Simulation summary

rock-salt scandium monophosphide (Fm-3m), holes by r2SCAN with spin–orbit coupling (remark: The undoped crystal's own electrons and holes change the coefficient by 10 μV/K or more up to 10²¹ per cm³ at 300 K, up to 10²¹ at 600 K and up to 10²¹ at 900 K, and the second set's often at heavier doping and lower temperature too. Those values, of which some even have their sign reversed, hang on the overlap, and on giving electrons and holes the same relaxation time. r2SCAN can close a real gap. HSE06 gives these bands no gap) => Seebeck coefficient at 300 K (doping 1e+18 per cm³) -4 μV/K, Seebeck coefficient at 300 K (doping 1e+19 per cm³) -4 μV/K, Seebeck coefficient at 300 K (doping 1e+20 per cm³) -4 μV/K, Seebeck coefficient at 300 K (doping 1e+21 per cm³) 0 μV/K
Ga₂Mo₂C (P6₃/mmc) by r²SCAN => plasma energy 3.6 eV, root mean square Fermi speed 0.45 ×10⁶ m/s, states of both spins at Fermi level 0.35 per eV per atom, electron phonon coupling lambda 0.30, transport electron phonon coupling 0.34, phonon energy below which half of the transport coupling lies 23 meV
yttrium orthotantalate (YTaO₄) (P2₁/c) by r²SCAN => rms displacement along one axis at 0 K (Y) 0.036 Å, rms displacement along one axis at 0 K (Ta) 0.027 Å, rms displacement along one axis at 0 K (O) 0.055 Å
YIn3S6 (P21/m) by r²SCAN => mean phonon frequency (Y) 138 cm-1, mean phonon frequency (In) 113 cm-1, mean phonon frequency (S) 234 cm-1
VCu₃SeS₃ (R3m) by r²SCAN => static permittivity 7.4
CuCa₂ (Pnma) by r2SCAN+rVV10 => rms displacement along one axis at 298 K (Ca) 0.131 Å, rms displacement along one axis at 298 K (Cu) 0.128 Å
ditungsten nitride (W₂N) (P6₃/mmc) by PBEsol with spin–orbit coupling => plasma energy 4.8 eV, root mean square Fermi speed 0.45 ×10⁶ m/s, coupling weighted logarithmic mean phonon energy 22 meV, coupling weighted root mean square phonon energy 31 meV, lambda times mean square phonon energy 460 meV², phonon energy below which half of lambda lies 20 meV
Ga7AlSb8 (F-43m), holes by HSE06 with spin–orbit coupling => highest power factor over relaxation time (with a coefficient of at least 100 microvolt per K, 600 K) 13 ×10¹⁰ W/(m K² s), highest power factor over relaxation time (with a coefficient of at least 100 microvolt per K, 900 K) 31 ×10¹⁰ W/(m K² s)